First-principles data

crystal & symmetry & system & theory & remark & result \\
\hline
Nb$_{4}$TaSr$_{2}$O$_{9}$ & P4/mmm, No. 123 & N atom occupying an O lattice site (next to 2 Ta), 1 in every 18 substituted & DFT-r2SCAN & - & substitutional energy 2.41 eV \\
GaInS$_{2}$ & Cm, No. 8 & - & HSE03 & - & calculated minimum direct band gap 2.656 eV \\
NbW3Mo6 & P21/m & (010) surface, 8.9 Å film & rev-vdW-DF2 & - & N(E) within ~0.2 eV of E$_{F}$ 0.767 states/eV per atom \\
Pt$_{2}$NiCoZr$_{4}$ & Pm, No. 6 & - & DFT-r2SCAN & - & calculated energy band gap 0.00 eV \\
Sb2SSeTe & - & neutral vacancy on the Se sublattice in a sheet, 20-atom supercell, referenced to the pure elements & DFT-HSE06 & doubtful: it includes the strain energy of another functional's geometry & E$_{form}$ 1.52 eV \\
InAgAuCa & F-43m, No. 216 & (110) face, d$_{slab}$ = 7.3 Å & DFT-PBEsol & doubtful & N(E) within ~0.2 eV of E$_{F}$ 0.374 states/eV per atom \\
AlMg$_{2}$NaSe$_{4}$ & I-42m, No. 121 & (100) face, d$_{slab}$ = 15.7 Å & DFT-r2SCAN & - & ionisation energy 5.85 eV \\
Au2SnSb & R-3m & (11-20) surface, 4.1 Å film & DFT-r2SCAN & - & calculated energy band gap 0.00 eV \\
Ni$_{7}$Sc$_{3}$B$_{2}$ & C2/m, No. 12 & neutral Ni vacancy (12-fold site), 36-atom host supercell, chemical potentials taken from the elemental phases & PET-OMat-S (machine-learned potential) & - & E$_{form}$ 2.41 eV \\
Pd$_{2}$La$_{2}$SiAs & P-6m2, No. 187 & (11-20) face, d$_{slab}$ = 8.6 Å & DFT-r2SCAN & - & surface energy per unit area 1.30 J/m2 \\
Sc6IrTe2 & P31m & Cl substituting for Te, 1 in 12 & r2SCAN+SOC & doubtful: it includes the strain energy of another functional's geometry & substitutional energy 0.62 eV \\
TiAu9 & C2/m & - & DFT-r2SCAN & - & cell parameter a 9.139 Å; b 4.062 Å; unit cell dimension c 9.331 Å; density ρ 17.46 g/cc; nearest-neighbor distance averaged over all atoms 2.844 Å; lattice parameter β (conventional cell) 91.75 ° \\
NbTi$_{2}$Sb & P4/mmm, No. 123 & - & PBEsol+DMFT & - & max. long-lived d moment (PM state) 0.126 μB; largest equal-time local magnetic moment of any d shell 1.736 μB; quasiparticle mass enhancement 1/Z 1.168 \\
SnBa$_{2}$Te$_{3}$ & P-3m1, No. 164 & neutral Te vacancy (next to 3 Ba and 3 Sn), simulation box of 24 atoms & TPSS & doubtful & calculated width of the largest electronic gap close to E$_{F}$ 0.716 eV \\
Ni$_{2}$Ge (dinickel germanide) & P-62m, No. 189 & neutral antisite Ge on the Ni sublattice (13-fold site), simulation box of 27 atoms & DFT-r2SCAN & - & N(E) within ~0.4 eV of E$_{F}$ 0.301 states/eV per atom \\
Sn$_{6}$Cu$_{3}$Co & P2$_{1}$/c, No. 14 & (001) face, d$_{slab}$ = 13.7 Å & r2SCAN+rVV10 & - & work function 4.39 eV \\
TaZrHfSi$_{6}$ & P2, No. 3 & Nb atom occupying a Ta lattice site, 1 in every 4 substituted & DFT-r2SCAN & - & substitutional energy -0.21 eV \\
BaMg2Sb2 & C2/c & neutral Sb interstitial, 40-atom cell & DFT-HSE06 & - & calculated width of the largest electronic gap close to E$_{F}$ 1.011 eV; calculated E$_{LUMO}$ − E$_{HOMO}$ 0.000 eV \\
Au$_{5}$Ti$_{3}$ & P4/mmm, No. 123 & (110) face, d$_{slab}$ = 12.0 Å & DFT-PBEsol & - & N(E) within ~0.2 eV of E$_{F}$ 0.893 states/eV per atom; spin polarization ratio near the Fermi energy 3.28 %; largest local magnetic moment (spin contribution) 0.725 μB \\
GaNiLa$_{2}$O$_{6}$ & C2/m, No. 12 & neutral Ga vacancy, simulation box of 40 atoms & DFT-PBEsol & doubtful: the moment doesn't fit the electron count, so bands are partly filled on this k-mesh & total spin moment per cell 0.778 μB; largest local magnetic moment (spin contribution) 0.146 μB \\
BaIn$_2$P$_2$Sr & Imma & - & DFT-r2SCAN & - & V/N 31.2 Å³ per atom \\
InMnGaF6 & P312 & (11-20) surface, 5.4 Å film & HISS & doubtful: it includes the strain energy of another functional's geometry & surface energy per unit area 0.20 J/m2 \\
MgSr$_{3}$P & Pm-3m, No. 221 & neutral antisite Mg on the Sr sublattice, 40-atom host supercell, chemical potentials taken from the elemental phases & optB88-vdW & - & E$_{form}$ 1.07 eV \\
Cd$_{3}$MgTe$_{4}$ & Amm2, No. 38 & Bi atom occupying a Cd lattice site (site 1 of 2), 8.33% Bi doping & DFT-r2SCAN & - & total spin moment per cell 1 μB; largest local magnetic moment (spin contribution) 0.360 μB \\